rev-vdW-DF2 run on NiV2S6 (C2/m) finished: calculated band gap = 0.0 eV
SCAN run on trigonal ZrSnPtS₆ (P3m1) finished: calculated band gap = 0.8 eV